Simulation summary

We ran r2SCAN on an O atom (bonded to 1 In, 1 Ga and 1 Zn; 3.27 Å from the defect) at an O vacancy (charge 0; the missing O was bonded to 2 In, 1 Ga and 1 Zn; nearest metals In at 1.8 Å, Zn at 1.9 Å, Ga at 2.2 Å, In at 2.7 Å and Zn at 3.2 Å) in amorphous InGaZnO4 (remark: not checked against measurements; a learned potential made the glass; with the core hole its sign may differ) and found that its O 1s binding energy shift without final-state effects, relative to the O average in the defect-free film is -0.51 eV and its initial-state contribution to the O 1s binding energy shift, referenced to the same atom with no defect present is -0.26 eV.